Computed values

Q: What does transition-state theory on PBEsol give for a single Rh adatom at an A step (with a square microfacet), with In in every second site of its edge, of Rh(111) (remark: the same calculation in r2SCAN+rVV10 missed its lab check on barriers; the added element's arrangement is assumed)?
A: The intralayer hop rate per path on the terrace, 25 °C is 4.2e+09 s⁻¹, the intralayer hop rate per path on the terrace, 100 °C is 1.5e+10 s⁻¹ and the intralayer hop rate per path on the terrace, 250 °C is 6.2e+10 s⁻¹.

Q: What does transition-state theory on RPBE with r2SCAN+rVV10's prefactor give for Ir/Ir(111), single adatom at an A-type step with alternating Ir and W edge atoms (remark: the same calculation in r2SCAN+rVV10 missed its lab check on barriers; the added element's arrangement is assumed)?
A: The intralayer hop rate per path on the terrace, 25 °C is 1800 s⁻¹, the intralayer hop rate per path on the terrace, 100 °C is 120000 s⁻¹, the intralayer hop rate per path on the terrace, 250 °C is 1.5e+07 s⁻¹ and the intralayer hop rate per path on the terrace, 400 °C is 2.2e+08 s⁻¹.